Calculated properties

r2SCAN+D4 run on gamma-InSe (R3m), -2% biaxial strain in the (0001) plane finished: mean atomic volume = 29.1 Å³/atom
HSE run on Ag4PbSiS6 (Cm) finished: electron effective mass m* = 0.22 m_e
r²SCAN run on rhombohedral ReRbCl6 (R-3), (10-10)-plane biaxial strain: -0.5% finished: lowest zone-center optical phonon frequency (negative if imaginary) = 44.61 cm⁻¹
WC run on monoclinic Ba2CN2Cl2 (C2/m) finished: calculated VBM–CBM gap = 3.94 eV
PBEsol on HSE06 bands + spin-orbit coupling run on orthorhombic ordered In0.5Al0.5As0.5Sb0.5 (Pmm2), under 2 GPa pressure finished: orientation-averaged electron mobility at room temperature = 2197 cm² V⁻¹ s⁻¹, directionally averaged hole mobility at room temperature = 704.5 cm² V⁻¹ s⁻¹
GGA-PBEsol run on triclinic ordered SrSi1.5Ge0.5O5 (P-1) finished: mean atomic volume = 10.9 Å³/atom
r²SCAN run on ZnV2O6 (Amm2), +2% biaxial strain in the (001) plane finished: lowest zone-center optical phonon frequency (negative if imaginary) = 43.80 cm⁻¹, direction-averaged optical dielectric constant = 3.777, long-wavelength refractive index n_∞ averaged over polarisation directions = 1.943
GGA-PBEsol run on monoclinic Ga2CuLiSe3S (Cm) finished: electron effective mass m* = 0.13 m_e